Calculated properties

r2SCAN meta-GGA run on Ga₆Ti₅Hf (Immm) finished: mean interband ε2 from 800 to 2500 nm = 20
r2SCAN meta-GGA run on MnB (I4₁/amd) finished: mean interband ε2 from 800 to 2500 nm = 35
r2SCAN meta-GGA run on Zn₂Au₉Sr (I4₁/amd) finished: mean interband ε2 from 800 to 2500 nm = 51
r2SCAN meta-GGA run on CoSc₆As₂ (P6̄2m) finished: mean interband ε2 from 800 to 2500 nm = 26
r2SCAN meta-GGA run on Zn₂TaMg (P4/mmm) finished: mean interband ε2 from 800 to 2500 nm = 34
r2SCAN meta-GGA run on La2ScRh4P3 (P-4m2) finished: mean interband ε2 from 800 to 2500 nm = 24
r2SCAN meta-GGA run on Al₃Pr₂Ge₄ (Cmce) finished: mean interband ε2 from 800 to 2500 nm = 43
r2SCAN meta-GGA run on Al₃PdZr₃Si₂ (P6̄2m) finished: mean interband ε2 from 800 to 2500 nm = 32
r2SCAN meta-GGA run on Mn₄TaZr (R3m) finished: mean interband ε2 from 800 to 2500 nm = 36
r2SCAN meta-GGA run on SnPd₄ (Fdd2) finished: mean interband ε2 from 800 to 2500 nm = 34
r2SCAN meta-GGA run on SmRh2B2C (I4/mmm) finished: mean interband ε2 from 800 to 2500 nm = 23
r2SCAN meta-GGA run on Pd₄BaB (P6/mmm) finished: mean interband ε2 from 800 to 2500 nm = 29
r2SCAN meta-GGA run on IrRh₂Ti₃ (P4/mmm) finished: mean interband ε2 from 800 to 2500 nm = 33
r²SCAN+U run on NiSr₄Sb₃O₁₂ (Im3̄m) finished: mean interband ε2 from 800 to 2500 nm = 0.62
r2SCAN meta-GGA run on Ba2Ga3Al5 (P-4m2) finished: mean interband ε2 from 800 to 2500 nm = 26
r²SCAN+rVV10 run on Yb₂Cs₂AsP (P4mm) finished: mean interband ε2 from 800 to 2500 nm = 4.7
r2SCAN meta-GGA run on GaRhSc (Pnma) finished: mean interband ε2 from 800 to 2500 nm = 31
r2SCAN meta-GGA run on RuSc₃C₄ (C2/m) finished: mean interband ε2 from 800 to 2500 nm = 15
r2SCAN meta-GGA run on In₂Cu₅Mg (P4/mmm) finished: mean interband ε2 from 800 to 2500 nm = 7.8
r2SCAN meta-GGA run on Ir₅RuB₄ (C2/m) finished: mean interband ε2 from 800 to 2500 nm = 22
r2SCAN meta-GGA run on MnGa2 (P4/mmm) finished: mean interband ε2 from 800 to 2500 nm = 13
r2SCAN meta-GGA run on In₂CuTi (P4/mmm) finished: mean interband ε2 from 800 to 2500 nm = 24
r2SCAN meta-GGA run on Ta₃Sb (P4/mmm) finished: mean interband ε2 from 800 to 2500 nm = 34
r2SCAN meta-GGA run on PtPdB (Pmn2₁) finished: mean interband ε2 from 800 to 2500 nm = 12